First-principles data

crystal, method, remark, result
amorphous Fe57B25P18, r²SCAN, a learned potential made the glass, harmonic heat capacity (500 K) 0.574 J/(g K); harmonic heat capacity (600 K) 0.587 J/(g K)
glassy 50.8HfO2-36.2SiO2-13Al2O3 (mol%), r2SCAN+rVV10, a learned potential made the glass, density 5.701 g/cm³; Young's modulus 108.291 GPa; mean coordination of the cations 5.130; mean bond length 1.922 Å; formation energy -3.327 eV/atom
glassy Si15Ge12Te38Se35, r2SCAN+rVV10, a learned potential made the glass; this method failed its lab check; its conductivities tend to be low, Allen-Feldman thermal conductivity (100 K) 0.115 W/(m K); Allen-Feldman thermal conductivity (150 K) 0.120 W/(m K); Allen-Feldman thermal conductivity (200 K) 0.123 W/(m K); Allen-Feldman thermal conductivity (250 K) 0.124 W/(m K); Allen-Feldman thermal conductivity (400 K) 0.126 W/(m K); Allen-Feldman thermal conductivity (500 K) 0.126 W/(m K)
glassy 58HfO2-42SrO (mol%), r2SCAN+rVV10, a learned potential made the glass; this method failed its lab check; its conductivities tend to be low, Allen-Feldman thermal conductivity (100 K) 0.373 W/(m K); Allen-Feldman thermal conductivity (150 K) 0.487 W/(m K); Allen-Feldman thermal conductivity (200 K) 0.569 W/(m K); Allen-Feldman thermal conductivity (250 K) 0.625 W/(m K); Allen-Feldman thermal conductivity (400 K) 0.713 W/(m K); Allen-Feldman thermal conductivity (500 K) 0.739 W/(m K)
amorphous In60Sn40 oxide, r2SCAN+rVV10, a learned potential made the glass, mean Born charge (In) 3.34 e; mean Born charge (O) -2.13 e; mean Born charge (Sn) 4.03 e
glassy 50.6SiO2-23.5Al2O3-25.9CaO (mol%), r2SCAN+rVV10, a learned potential made the glass, mean Born charge (Al) 2.66 e; mean Born charge (Ca) 2.37 e; mean Born charge (O) -1.74 e; mean Born charge (Si) 3.09 e
glassy Ge30Sb10Se60, r2SCAN+rVV10, a learned potential made the glass; this method failed its lab check; its conductivities tend to be low, Allen-Feldman thermal conductivity at 300 K 0.169 W/(m K); thermal diffusivity at 300 K 0.125 mm²/s
glassy 66.3HfO2-10.5Al2O3-17.7ZrO2-5.5TiO2 (mol%), r2SCAN+rVV10, a learned potential made the glass, density 7.53 g/cm³